Formula	Space group	Case	Functional	Remark	Result
VW2CN2	No. 187	Zr_W, 1/8 substitution	GGA-PBEsol	-	mean density of states in a window of roughly ±0.4 eV centred on EF 0.216 states/eV per atom
Ba2Pt5Au5	No. 47	Sr_Ba (next to 6 Au and 12 Pt), 1/4 substitution	HSE06	-	mean density of states in a window of roughly ±0.4 eV centred on EF 0.320 states/eV per atom
In2AsSb	P4/nmm	-	r²SCAN+D3(BJ)	-	formation energy -0.06 eV atom⁻¹
AuInBi	No. 156	Ga_In (site 1 of 3), 1/12 substitution	HSE06	doubtful: it includes the strain energy of another functional's geometry	ΔE_sub 0.27 eV
BaAgAl3	No. 107	neutral V_Al (4-fold site), calculated in a cell of 25 atoms	r²SCAN+SOC	-	mean density of states in a window of roughly ±0.4 eV centred on EF 0.391 states/eV per atom
Sc3SeS2	Immm	-	WC	-	mean density of states in a window of roughly ±0.4 eV centred on EF 0.570 states/eV per atom
LiScAs2O7	No. 5	neutral V_O (site 2 of 4), 33 atoms per supercell, pure elements as reference	r²SCAN	-	defect formation energy 2.42 eV
CrB-type SrGe	Cmcm	(001) surface, 10.3 Å film	r²SCAN+SOC	-	WF 2.97 eV
Mg3Y3LuCo2	Pm	-	r²SCAN	-	mean density of states in a window of roughly ±0.4 eV centred on EF 0.827 states/eV per atom; ΔE_mix vs. P2/m Mg3Y4Co2 and P2/m Mg3Lu4Co2 -0.618 meV/atom
VMoNbS6	-	sheet	HISS	-	E_vac − E_VBM 6.54 eV
Hf3C2N	No. 164	-	GGA-PBEsol	-	mean density of states in a window of roughly ±0.4 eV centred on EF 0.159 states/eV per atom
L10 VIr	No. 123	Fe_Ir, 1/16 substitution	PBEsol+DMFT	-	largest paramagnetic-state d-shell local moment at long times 0.464 μB; largest instantaneous d-shell magnetic moment 1.868 μB
SiS2	-	(010)-oriented slab, about 12 Å thick, with selenium in place of the outermost sulfur	HSE06	-	E_vac − E_VBM 6.96 eV
SrMg2F6 (11-20) surface	No. 162	slab thickness = 7.9 Å	GGA-PBEsol	-	nearest-neighbor distance averaged over all atoms 1.997 Å; slab thickness d between the centres of the outermost atoms 6.963 Å; min. internuclear distance 1.897 Å
Au7CuSn8	No. 164	-	r²SCAN	-	a-axis lattice constant 4.335 Å; lattice parameter c 22.03 Å
Mg2La	No. 194	neutral La_Mg (site 2 of 2), supercell of 36 atoms, under lanthanum-rich conditions	LDA	doubtful: it includes the strain energy of another functional's geometry	defect formation energy 0.07 eV